First-principles data

LDA predicts that a (100)-oriented CoNiSi$_{4}$ surface (Pmmn, #59) (7.6 Å film) has a density of states within about 0.2 eV of the Fermi energy of 0.432 states/eV per atom.
r²SCAN predicts that AuCu (P$\bar{6}$m2, #187) has a density of states within about 0.2 eV of the Fermi energy of 0.285 states/eV per atom and an average electron speed at the Fermi level of 11.77 10⁵ m/s.
LDA gives the (10$\bar{1}$0) face of Ta$_{2}$N (tantalum heminitride) (P$\bar{3}$m1, #164) (13.4 Å film) a density of states within about 0.2 eV of the Fermi energy of 0.574 states/eV per atom.
GGA-PBEsol predicts that a (0001)-oriented D019 Ti$_{3}$In surface (4.7 Å film) has a density of states within about 0.2 eV of the Fermi energy of 2.174 states/eV per atom.
WC predicts that a (110)-oriented AuIn surface (P4/mmm, #123) (15.6 Å film) (remark: doubtful) has a density of states within about 0.2 eV of the Fermi energy of 0.314 states/eV per atom.
GGA-PBEsol gives a (001) film of CoNiGeSi (about 9 Å thick (on the ordered crystal's own axes)) a density of states within about 0.2 eV of the Fermi energy of 0.459 states/eV per atom.
GGA-PBE gives the (010) surface of RhCo2 (Immm) (7.2 Å film) a density of states within about 0.2 eV of the Fermi energy of 1.385 states/eV per atom, a spin polarisation of the electronic states near the Fermi level of -53.37 % and a maximum local spin moment of 1.925 μ_B.
GGA-PBEsol predicts that a (10$\bar{1}$0)-oriented hcp palladium surface (11.8 Å film) has a density of states within about 0.2 eV of the Fermi energy of 2.081 states/eV per atom.
PW91 gives hexagonal Ti$_{3}$Sn a density of states within about 0.2 eV of the Fermi energy of 1.033 states/eV per atom.
LDA predicts that the (11-20) surface of layered LiTiO2 (R-3m) (8.6 Å film) has a density of states within about 0.2 eV of the Fermi energy of 0.396 states/eV per atom.
GGA-PBE gives a thin (110)-oriented layer of K (elemental potassium) (about 11 Å thick, with Pb for the outermost K) a density of states within about 0.2 eV of the Fermi energy of 1.382 states/eV per atom.
GGA-PBEsol gives the (001) surface of MnP (Pnma) (11.6 Å film) a density of states within about 0.2 eV of the Fermi energy of 0.675 states/eV per atom, a spin polarisation of the electronic states near the Fermi level of -22.59 % and a maximum local spin moment of 2.018 μ_B.
r2SCAN+SOC predicts that the (10-10) surface of PtTe2 (P-3m1) (7.0 Å film) has a density of states within about 0.2 eV of the Fermi energy of 0.171 states/eV per atom.
r²SCAN gives a (0001)-oriented hcp nickel surface (P6$_{3}$/mmc, #194) (14.1 Å film) a density of states within about 0.2 eV of the Fermi energy of 1.581 states/eV per atom, a spin polarisation of the electronic states near the Fermi level of -81.51 % and a maximum local spin moment of 0.757 μ_B.
optB88-vdW gives a 2D slab of TaSnSe$_{4}$ (P2/m, #10) (1 layer) a density of states within about 0.2 eV of the Fermi energy of 0.449 states/eV per atom.
GGA-PBE predicts that a (100)-oriented RuPtO$_{4}$ surface (Cmmm, #65) (6.4 Å film) has a density of states within about 0.2 eV of the Fermi energy of 0.606 states/eV per atom, a spin polarisation of the electronic states near the Fermi level of 23.91 % and a maximum local spin moment of 0.623 μ_B.
GGA-PBEsol predicts that a (001)-oriented cubic zirconium(III) nitride surface (9.2 Å film) has a density of states within about 0.2 eV of the Fermi energy of 0.418 states/eV per atom.
PW91 predicts that a thin (0001)-oriented layer of Co (cobalt metal) (about 12 Å thick, with Ru for the outermost Co) has a density of states within about 0.2 eV of the Fermi energy of 1.193 states/eV per atom, a spin polarisation of the electronic states near the Fermi level of -20.00 % and a maximum local spin moment of 1.574 μ_B.
r2SCAN+D3(BJ) predicts that a 2D slab of AlSb (aluminium antimonide) (R$\bar{3}$m, #166) (2 layers) has a density of states within about 0.2 eV of the Fermi energy of 0.470 states/eV per atom.
r²SCAN gives TiCoSi$_{4}$ (Amm2, #38) a density of states within about 0.2 eV of the Fermi energy of 0.535 states/eV per atom.
SCAN gives NbSeTe (P63mc) a density of states within about 0.2 eV of the Fermi energy of 0.944 states/eV per atom.
GGA-PBE predicts that the (100) surface of Cu3Se2 (P-421m) (6.4 Å film) has a density of states within about 0.2 eV of the Fermi energy of 0.797 states/eV per atom.
GGA-PBE gives a (100)-oriented HFeSe$_{2}$ surface (Pnma, #62) (6.0 Å film) (remark: doubtful) a density of states within about 0.2 eV of the Fermi energy of 0.848 states/eV per atom.
RPBE+D3 gives a (100)-oriented Lu$_{2}$Al$_{2}$GeSi surface (Imm2, #44) (4.0 Å film) a density of states within about 0.2 eV of the Fermi energy of 0.787 states/eV per atom.
r2SCAN+D3(BJ) predicts that a 2D slab of NbWS$_{4}$ (Cm, #8) (2 layers) has a density of states within about 0.2 eV of the Fermi energy of 0.406 states/eV per atom.
GGA-PBE gives CoCu (C2/m, #12) a density of states within about 0.2 eV of the Fermi energy of 0.948 states/eV per atom, a spin polarisation of the electronic states near the Fermi level of -63.48 % and a maximum local spin moment of 1.690 μ_B.
GGA-PBEsol predicts that a (10$\bar{1}$1)-oriented Ag$_{4}$Al surface (R$\bar{3}$m, #166) (5.0 Å film) has a density of states within about 0.2 eV of the Fermi energy of 0.307 states/eV per atom.
AM05 predicts that the (111) surface of Cr (Im-3m) (4.9 Å film) has a density of states within about 0.2 eV of the Fermi energy of 1.282 states/eV per atom.
LDA gives a sheet of HfZrTiSe6 (P312) (1 layer) a density of states within about 0.2 eV of the Fermi energy of 0.144 states/eV per atom.
LDA gives a 2D slab of Bi$_{3}$Se$_{4}$ (R$\bar{3}$m, #166) (2 layers) a density of states within about 0.2 eV of the Fermi energy of 0.360 states/eV per atom.
WC gives the (0001) face of Ru (elemental ruthenium) (8.6 Å film) a density of states within about 0.2 eV of the Fermi energy of 1.257 states/eV per atom.
GGA-PBEsol predicts that a thin (10$\bar{1}$0)-oriented layer of Ta$_{2}$NbP$_{3}$ (about 10 Å thick ({11-20} on the underlying hexagonal axes), with W for the outermost Ta) has a density of states within about 0.2 eV of the Fermi energy of 0.638 states/eV per atom.